DFT results

We ran r2SCAN+rVV10 on I41md TaP(101) on Fm-3m MnO(100) (remark: this method failed a lab check: work of separation) and found that its work of separation per unit area is 1.72 J/m^2.